Calculated properties

DFT (PBEsol) gives orthorhombic tungsten aluminum oxide WAlO4 [Pmmm, No. 47] a density of states within about 0.4 eV of the Fermi energy of 0.203 states/eV per atom.

HSE06 hybrid DFT predicts that trigonal hafnium niobium sulfide HfNbS4 [P-3m1, No. 164] (fixed HfNbSe4 cell) has a density of states within about 0.4 eV of the Fermi energy of 0.325 states/eV per atom.

r2SCAN meta-GGA gives NpSi2 [C2/c] (+4.5% biaxial strain in the (001) plane, other dimensions held) a density of states within about 0.4 eV of the Fermi energy of 0.887 states/eV per atom and a maximum site-projected spin moment of 3.817 Bohr magnetons.

HSE06 hybrid DFT predicts that Ga3PAs2 [C2/m] (C2/m order with 56% unlike pairs) has a density of states within about 0.4 eV of the Fermi energy of 0.397 states/eV per atom.